{"formula": "CoCp(CO)2 adsorbed on Co/Si-terminated CoSi(100) precovered with 5.1 CH3 per nm²", "case": "1.56 nm² cell", "xc": "rev-vdW-DF2", "net Bader charge on the adsorbate [e]": -0.28, "work function change on adsorption [eV]": 0.03, "highest harmonic wavenumber of the adsorbate [cm-1]": 3158}
{"formula": "OH adsorbed on Mo(110) already carrying 2.7 N(CH3)2 adsorbates per square nanometre", "case": "A = 1.12 nm²", "xc": "rev-vdW-DF2", "net Bader charge on the adsorbate [e]": -0.66, "work function change on adsorption [eV]": -0.24, "highest harmonic wavenumber of the adsorbate [cm-1]": 3617}
{"formula": "ZnEt2 adsorbed on GaN(0001), with three Cl for every four top Ga atoms", "case": "coverage 0.95 per nm², intact", "xc": "r²SCAN+rVV10", "remark": "the slab has an unscreened polarization field", "net Bader charge on the adsorbate [e]": 0.01, "vacuum level shift on adsorption [eV]": 0.02}
{"formula": "N2 adsorbed on the clean In0.5Ga0.5As(110) surface", "case": "0.69 intact molecules per nm²", "xc": "r²SCAN+rVV10", "remark": "the alloy is an ordered stand-in", "net Bader charge on the adsorbate [e]": -0.02, "vacuum level shift on adsorption [eV]": -0.10}
{"formula": "adsorbed SiHI2 on NiSi(111) (mixed Ni/Si termination, CO precoverage 8.6 nm⁻²)", "case": "A = 1.16 nm²", "xc": "rev-vdW-DF2", "remark": "the layer rearranges into a higher form than its reference, and a lower one may exist", "net Bader charge on the adsorbate [e]": 0.07, "work function change on adsorption [eV]": -0.07, "highest harmonic wavenumber of the adsorbate [cm-1]": 2146}
{"formula": "H2 adsorbed on Ru(0001) precovered with 2.9 CH2CHCH2 per nm²", "case": "1.02 nm² cell", "xc": "rev-vdW-DF2", "net Bader charge on the adsorbate [e]": -0.09, "work function change on adsorption [eV]": -0.07, "highest harmonic wavenumber of the adsorbate [cm-1]": 2151}
{"formula": "adsorbed MoO2Cl2 on clean anatase-TiO2(001)", "case": "0.78 intact molecules per nm²", "xc": "r²SCAN+rVV10", "remark": "partly dissociated, with a bond stretched by over 18%; the real surface's reconstruction is left out; the surface is metastable, as it has a lower form; a bond of the surface opens", "net Bader charge on the adsorbate [e]": -0.21, "vacuum level shift on adsorption [eV]": 1.08}
{"formula": "SiH2Cl2 adsorbed on silicon-terminated PtSi(011) (lattice axes b < a < c) with a precoverage of 17.7 Pt per nm²", "case": "A = 1.58 nm²", "xc": "rev-vdW-DF2", "remark": "an adsorbed state may be short-lived; it may split as it lands", "net Bader charge on the adsorbate [e]": 0.08, "work function change on adsorption [eV]": -0.46, "highest harmonic wavenumber of the adsorbate [cm-1]": 2197}
{"formula": "CHCHCCCHCHC/Ir(100)", "xc": "rev-vdW-DF2", "net Bader charge on the adsorbate [e]": -0.87, "work function change on adsorption (one adsorbate per 1.19 nm²) [eV]": -0.94, "highest harmonic wavenumber of the adsorbate [cm-1]": 3089}
{"formula": "NH2 adsorbed on Al/Cu-terminated θ-CuAl2(101)", "xc": "rev-vdW-DF2", "net Bader charge on the adsorbate [e]": -0.69, "work function change on adsorption (one adsorbate per 1.41 nm²) [eV]": -0.31, "highest harmonic wavenumber of the adsorbate [cm-1]": 3451}
{"formula": "SiH2Cl2 adsorbed on Si-terminated NiSi2(111) precovered with 1.7 PF3 per nm²", "case": "1.15 nm² cell", "xc": "rev-vdW-DF2", "remark": "an adsorbed state may be short-lived", "net Bader charge on the adsorbate [e]": -0.04, "work function change on adsorption [eV]": -0.07, "highest harmonic wavenumber of the adsorbate [cm-1]": 2219}
{"formula": "H2 adsorbed on Al/Rh-terminated RhAl(110) precovered with 8.9 CH3 per nm²", "case": "1.01 nm² cell", "xc": "rev-vdW-DF2", "net Bader charge on the adsorbate [e]": 0.00, "work function change on adsorption [eV]": 0.00, "highest harmonic wavenumber of the adsorbate [cm-1]": 4276}
{"formula": "C2H6 at the clean hexagonal La2O3(0001) surface", "case": "0.83 intact molecules per nm²", "xc": "r²SCAN+rVV10", "net Bader charge on the adsorbate [e]": -0.02, "vacuum level shift on adsorption [eV]": -0.13}
{"formula": "CH3C(CH2)N adsorbed on Al-terminated NiAl(100)", "xc": "rev-vdW-DF2", "net Bader charge on the adsorbate [e]": -1.68, "work function change on adsorption (one adsorbate per 1.0 nm²) [eV]": -0.44, "highest harmonic wavenumber of the adsorbate [cm-1]": 3028}
{"formula": "IrCl3 adsorbed on Si-terminated IrSi(011) (axes b < a < c) precovered with 3.8 N(CH3)2 per nm²", "case": "A = 1.57 nm²", "xc": "rev-vdW-DF2", "remark": "the layer rearranges into a higher form than its reference, and a lower one may exist; an adsorbed state may be short-lived; it may split as it lands", "net Bader charge on the adsorbate [e]": -1.84, "work function change on adsorption [eV]": 0.80, "highest harmonic wavenumber of the adsorbate [cm-1]": 312}
{"formula": "CO on an isolated monolayer of MoSe2", "case": "0.66 intact molecules per nm²", "xc": "r²SCAN+rVV10", "net Bader charge on the adsorbate [e]": -0.01, "vacuum level shift on adsorption [eV]": -0.01}
{"formula": "Si adatom on Pt(111)", "xc": "rev-vdW-DF2", "net Bader charge on the adsorbate [e]": 1.17, "work function change on adsorption (one adsorbate per 1.29 nm²) [eV]": -0.23, "highest harmonic wavenumber of the adsorbate [cm-1]": 336}
{"formula": "cyclopentadienyl adsorbed on Rh(100)", "xc": "rev-vdW-DF2", "net Bader charge on the adsorbate [e]": -0.16, "work function change on adsorption (one adsorbate per 1.16 nm²) [eV]": -0.71, "highest harmonic wavenumber of the adsorbate [cm-1]": 3104}
{"formula": "Ni(tmeda)(C2H5)Cl adsorbed on Al-terminated Ni2Al3(10-11)", "case": "tmeda: tetramethylethylenediamine", "xc": "rev-vdW-DF2", "remark": "a bond is so stretched that an adsorbate may be little more than its pieces; a pose with a barely broken bond is lower; some starts fell apart, so it may be short-lived", "net Bader charge on the adsorbate [e]": -2.55, "work function change on adsorption (one adsorbate per 1.93 nm²) [eV]": -0.54, "highest harmonic wavenumber of the adsorbate [cm-1]": 3054}
{"formula": "BCl3 on fluorinated α-Al2O3(0001) with 5.1 nm⁻² terminal F and 5.1 nm⁻² bridging F", "case": "0.73 intact molecules per nm²", "xc": "r²SCAN+rVV10", "remark": "at best metastable, as a reacted form is lower in r2SCAN+rVV10", "net Bader charge on the adsorbate [e]": 0.04, "vacuum level shift on adsorption [eV]": -0.38}
{"formula": "(C5H5)Hf[N(CH3)2]3 adsorbed on a bare Cu(100) slab", "case": "0.99 intact molecules per nm²", "xc": "r²SCAN+rVV10", "net Bader charge on the adsorbate [e]": -0.06, "work function change on adsorption [eV]": -1.72}
{"formula": "atomic Si adsorbed on Si-terminated tetragonal WSi2(112) precovered with 12.1 O per nm²", "case": "A = 1.24 nm²", "xc": "rev-vdW-DF2", "remark": "the surface itself rearranges; the layer rearranges into a higher form than its reference, and a lower one may exist; may include a further rebuilding of the surface", "net Bader charge on the adsorbate [e]": 0.14, "work function change on adsorption [eV]": 0.00, "highest harmonic wavenumber of the adsorbate [cm-1]": 347}
{"formula": "CH2CHCH2 on the Si-terminated RhSi(011) surface (MnP type, axes b < a < c) with a precoverage of 6.3 Cl per nm²", "case": "A = 1.58 nm²", "xc": "rev-vdW-DF2", "net Bader charge on the adsorbate [e]": -0.42, "work function change on adsorption [eV]": -0.32, "highest harmonic wavenumber of the adsorbate [cm-1]": 3141}
{"formula": "SiH4 adsorbed on Si-terminated Mo3Si(110) precovered with 5.9 I per nm²", "case": "1.35 nm² cell", "xc": "rev-vdW-DF2", "net Bader charge on the adsorbate [e]": -0.01, "work function change on adsorption [eV]": -0.02, "highest harmonic wavenumber of the adsorbate [cm-1]": 2180}
{"formula": "AlH(CH3)2 on Al-terminated RuAl(100) with a preadsorbed CH3 density of 6.5 × 10¹⁴ cm⁻²", "case": "A = 1.07 nm²", "xc": "rev-vdW-DF2", "net Bader charge on the adsorbate [e]": -0.27, "work function change on adsorption [eV]": -0.19, "highest harmonic wavenumber of the adsorbate [cm-1]": 3071}
{"formula": "acetylacetone (enol) adsorbed on bare diamond(100), with symmetric dimers (2×1)", "case": "coverage 0.99 per nm², intact", "xc": "r²SCAN+rVV10", "remark": "at best metastable, as a reacted form is lower in r2SCAN+rVV10", "net Bader charge on the adsorbate [e]": -0.36, "vacuum level shift on adsorption [eV]": -0.55}
{"formula": "acetylacetone (enol) adsorbed on bare Ge(111), with adatoms and rest atoms (2×2)", "case": "0.60 intact molecules per nm²", "xc": "r²SCAN+rVV10", "net Bader charge on the adsorbate [e]": -0.78, "vacuum level shift on adsorption [eV]": -0.09}
{"formula": "SiH3N(CH3)2_ad on the Si termination of tetragonal MoSi2(112) already bearing Br adatoms at an areal density of 6.5 nm⁻²", "case": "A = 1.24 nm²", "xc": "rev-vdW-DF2", "remark": "the surface itself rearranges; the layer rearranges into a higher form than its reference, and a lower one may exist; the layer has a lower arrangement that the search missed", "net Bader charge on the adsorbate [e]": -0.02, "work function change on adsorption [eV]": -0.89, "highest harmonic wavenumber of the adsorbate [cm-1]": 3079}
{"formula": "adsorbed CHCHCCHCH on the Al/Cu-terminated (001) facet of the η2 phase of CuAl (lattice parameters a > c > b)", "xc": "rev-vdW-DF2", "net Bader charge on the adsorbate [e]": -2.50, "work function change on adsorption (one adsorbate per 1.23 nm²) [eV]": -0.20, "highest harmonic wavenumber of the adsorbate [cm-1]": 3021}
{"formula": "CH3CC(ads) on HfN(100) with Hf/N termination", "xc": "rev-vdW-DF2", "net Bader charge on the adsorbate [e]": -1.00, "work function change on adsorption (one adsorbate per 1.03 nm²) [eV]": 0.34, "highest harmonic wavenumber of the adsorbate [cm-1]": 2971}
{"formula": "SiH2I adsorbed on the CH3-precovered, Si-terminated C54-TiSi2(111) surface (10.3 CH3/nm²)", "case": "A = 1.36 nm²", "xc": "rev-vdW-DF2", "remark": "the surface itself rearranges; the layer has a lower arrangement that the search missed; may include a further rebuilding of the surface", "net Bader charge on the adsorbate [e]": -0.26, "highest harmonic wavenumber of the adsorbate [cm-1]": 2135}
{"formula": "CH3CH2C on the Si-terminated (110) surface of Mo5Si3", "xc": "rev-vdW-DF2", "net Bader charge on the adsorbate [e]": -1.06, "work function change on adsorption (one adsorbate per 1.01 nm²) [eV]": -0.22, "highest harmonic wavenumber of the adsorbate [cm-1]": 3010}